Q: What does r2SCAN+rVV10 give for the reaction Ta-O + NH3 → Ta-NH2 + H-O of one molecule with one Ta-O bond in amorphous Ta2O5 (at one 2.13 Å bond picked as typical, with the attacked Ta bonded to 6 O, and the leaving O to 3 Ta at angles of 98° and 147° to the bond, in the product) (remark: a learned potential made the glass; other bonds change too; the attacked bond doesn't fully break)?
A: The distance between the attacked Ta and the leaving O is 2.34 Å, the r(Ta_attacked–N_molecule) is 2.15 Å, the distance d(N–H) between the molecule's N and the H being transferred is 3.19 Å and the separation between the departing oxygen and the hydrogen being transferred is 1.01 Å.